Compound & Symmetry & Theory & Mean atomic volume [Å3/atom] \\
\hline
Cu24AgSr7O32 & Cmmm & r²SCAN+U & 13.2 \\